Simulation summary

Calculations on Si on the Sc site at the coincidence interface between Al₃Sc(111) and O-terminated α-quartz SiO₂(0001) (1 solute per 0.87 nm², 3:4 surface unit cell match, twist angle 30°, SiO₂ strain 1.7% and 1.7%) with RPBE (remark: not checked against measurements; an idealized interface, with no sites tried inside the SiO2; the partner has distorted; a lower structure may exist; the solute relaxes over 1 Å off that site) yield a minimum segregation energy over all sites, relative to a substitutional site in bulk Al₃Sc (negative if bound) of -1.69 eV.